Within r2SCAN meta-GGA, an N dangling bond (backed by two Si) near the interface of Si3N4 on Si(001) (0.0 Å into the Si from interface 2, total charge -1, reaction: N-H + H in a bond of the channel → bare N + H2) (remark: one path at one site in one model; the bonds that change differ from those named; the end is hardly a minimum; not checked against measurements) is found to have an energy of the final state relative to the neutral dangling bond alone, H2 in the gas and an electron at the conduction edge of Si of 0.20 eV.